DFT results

LDA on r2SCAN+rVV10 geometries predicts that a free-standing (111) film of 8 cation layers cut from rhombohedral (R3) HfO2 (indexed on a 5.1 × 5.1 × 5.1 Å cell, bare, faces named by its polarization as cut) (remark: not checked against measurements; the film left that phase as it relaxed, and what it became depends on the search) has a slab energy in excess of the bulk crystal divided by the total area of both surfaces of 0.995 J/m^2, an energy with respect to the bulk monoclinic (P21/c) phase of 353.9 meV per cation and a vacuum level difference between the polar faces (positive minus negative) of -3.33 eV. PBEsol on r2SCAN+rVV10 geometries gives a vacuum-separated ZrO<sub>2</sub> (001) slab containing 6 cation layers and constructed from the monoclinic structure (space group P21/c) (in-plane lattice relaxed, with areas as cut, bare) (remark: not checked against measurements; the film left that phase as it relaxed, and what it became depends on the search) a slab energy in excess of the bulk crystal divided by the total area of both surfaces of 1.044 J/m^2, an energy with respect to the bulk monoclinic (P21/c) phase of 291.6 meV per cation and an absolute value of the vacuum-level discontinuity across the film of 0.00 eV.